polar orthorhombic (Pca21) HfO2, (111) film at -1% biaxial strain, lowest unconstrained path found for polarization reversal in 32 formula units by r2SCAN+rVV10 (remark: not checked against measurements) -> switching barrier 42.0 meV per formula unit
Y,F-codoped polar orthorhombic HfO2 (Pca2₁) with Y on 3.12% of cation sites and F on 1.56% of anion sites, no applied stress, one quasirandom Hf31YO63F supercell, single-domain homogeneous reversal, Pbcm-mediated, O crossing from one side of the cation planes to the other by DFT-PBEsol (remark: not checked against measurements) -> switching barrier 167.1 meV per formula unit, energy of the reversed state relative to the start, with the dopants left in place -0.1 meV per formula unit, spontaneous polarization (half the charge switched along c) 66.8 μC/cm²
polar Pca2₁ Hf0.5Zr0.5O2 with cation-site fractions of 12.5% Lu and 12.5% Nb, σ = 0, Hf12Zr12Lu4Nb4O64 SQS (one configuration), homogeneous P reversal through P4_2/nmc by DFT-r2SCAN (remark: not checked against measurements) -> switching barrier 40.9 meV per formula unit, energy of the reversed state relative to the start, with the dopants left in place -3.0 meV per formula unit, spontaneous polarization (half the charge switched along c) 51.6 μC/cm²
wurtzite-type ZnO with calcium substituted on 4.17% of the cation sites, zero external stress, single Zn46Ca2O48 SQS cell, concerted ferroelectric switching via layered hexagonal geometry by HSE06 on r2SCAN+rVV10 geometries (remark: not checked against measurements) -> switching barrier 124.3 meV per formula unit
polar orthorhombic (Pca21) Hf0.5Zr0.5O2 with Y on 6.25% of the cation sites and compensating vacancies on 1.56% of the O sites, (111) film at +1% biaxial strain, one quasi-random Hf15Zr15Y2O63 cell, uniform polarization reversal through the tetragonal structure by DFT-PBEsol (remark: not checked against measurements) -> switching barrier 41.6 meV per formula unit, energy of the reversed state relative to the start, with the dopants left in place 12.6 meV per formula unit, spontaneous polarization (half the charge switched along c) 47.2 μC/cm²
polar o-ZrO2 with 6.25% of the cations replaced by Sc and 1.56% of the O sites left vacant as compensation, biaxially strained (-1%) (001) film, single Zr30Sc2O63 SQS, coherent polarization reversal through the tetragonal structure by DFT (LDA) (remark: not checked against measurements) -> switching barrier 25.3 meV per formula unit, energy of the reversed state relative to the start, with the dopants left in place 4.1 meV per formula unit, spontaneous polarization (half the charge switched along c) 54.4 μC/cm²
wurtzite-type AlN with scandium substituted on 16.7% of the cation sites, (0001) layer, +1% biaxial strain, one quasi-random Al40Sc8N48 structure, lowest polarization-inversion path found with no constraint on the path, 48 formula units by HSE06 on r2SCAN+rVV10 geometries (remark: not checked against measurements) -> switching barrier 70.8 meV per formula unit
silicon-doped HfO2 in the polar Pca2_1 phase, Si on 6.25% of cation sites, (111) layer, +1% biaxial strain, one quasi-random Hf30Si2O64 structure, lowest polarization-inversion path found with no constraint on the path, 32 formula units by r2SCAN+rVV10 (remark: not checked against measurements; the path passes a structure below both polar states; the saddle is unconfirmed) -> switching barrier 9.9 meV per formula unit
polar orthorhombic (Pca21) HfO2 with Al on 6.25% of the cation sites and compensating vacancies on 1.56% of the O sites, with the dopants filling adjacent cation planes in turn, normal to the polar phase's b axis, tetragonal-phase-mediated homogeneous ferroelectric switching, Hf30Al2O63 supercell, zero external stress by DFT-r2SCAN (remark: not checked against measurements) -> switching barrier 31.9 meV per formula unit, energy of the reversed state relative to the start, with the dopants left in place 16.9 meV per formula unit, spontaneous polarization (half the charge switched along c) 43.2 μC/cm²
wurtzite AlN with Er on 8.33% of the cation sites, stress-free, one quasi-random Al44Er4N48 cell, lowest unconstrained path found for polarization reversal in 48 formula units by DFT (LDA) (remark: not checked against measurements) -> switching barrier 76.6 meV per formula unit
cerium-doped HfO2 in the polar Pca2_1 phase, Ce on 6.25% of cation sites, (111) thin film, in-plane biaxial strain -3%, one Hf30Ce2O64 quasirandom supercell, homogeneous ferroelectric switching along the polar/spacer layer-exchange path by r2SCAN+rVV10 (remark: not checked against measurements) -> switching barrier 31.9 meV per formula unit, energy of the reversed state relative to the start, with the dopants left in place 0.0 meV per formula unit, spontaneous polarization (half the charge switched along c) 55.9 μC/cm², spontaneous polarization (normal to the film) 33.7 μC/cm²
wurtzite AlN with Mg on 8.33% of the cation sites and Ti on 8.33% of the cation sites, stress-free, one quasi-random Al40Mg4Ti4N48 cell, uniform polarization reversal through the layered hexagonal structure by DFT-r2SCAN (remark: not checked against measurements) -> switching barrier 152.5 meV per formula unit, energy of the reversed state relative to the start, with the dopants left in place 5.8 meV per formula unit, spontaneous polarization (half the charge switched along c) 128.9 μC/cm²